{"compound": "LaInO", "space_group": "P4/nmm", "method": "PBEsol+U", "average volume per atom [Å³ per atom]": 23}